DFT results

the reaction MoCl5* → MoCl4* + Cl* on Si-terminated tetragonal MoSi2(112) precovered with 19.4 Mo per nm², 1.24 nm² cell
functional: RPBE//rev-vdW-DF2
remark: the saddle has no imaginary mode on a rigid slab; the clean surface's value is doubtful; further bonds break past the saddle
ΔE<sub>a</sub>,app (covered − clean), with gas-phase reference states: -4.09 eV

bare NiAl(110) following sulfur adsorption, 17.3 × 10¹⁴ cm⁻² S added, surface unit cell of 0.92 nm²
functional: r²SCAN+rVV10
remark: a rebuilt layer, which a real surface needn't reach; from a provisional projection; r2SCAN+rVV10's magnetism here may be an artefact
mean S-Al ICOHP for added S bonded to 2 Al: -6.51 eV
average covalent bond order ICOBI between S and Al for newly added S bonded to 2 Al: 0.95

columbium carbide in Fm-3m, Cu<sub>C</sub> defect
functional: RPBE on r²SCAN geometries
remark: not checked against measurements; the ideal crystal is unstable in this method
E<sub>sol</sub>(Cu), μ_Cu = E<sub>bulk</sub>(Cu), μ<sub>C</sub> = E(diamond): 2.47 eV

amorphous HfO<sub>2</sub> surface with an OH density of 6.7 nm⁻², reaction OH* + Si(nBu)(OH)3 → C4H11O3Si* + H2O (Si(nBu)(OH)3 = butyltrihydroxysilane), cell footprint 1.19 nm², gas pressure set to 10 Pa
functional: transition-state theory on r²SCAN+rVV10
remark: this method missed its lab check on sticking probabilities; a lower path may exist; one patch of a glass that a learned potential made; with estimated vibrations
Arrhenius activation energy at 250 °C, relative to the adsorbed state: 0.43 eV
log10 A (s⁻¹), reaction from the adsorbed state, 250 °C: 12.8
decadic logarithm of the rate coefficient in s⁻¹ for reaction out of the adsorbed state at 250 °C: 8.7
base-10 logarithm of the reverse rate coefficient in s⁻¹ at 250 °C: 7.2
log10 of the reaction probability per impingement at T = 250 °C: 0.0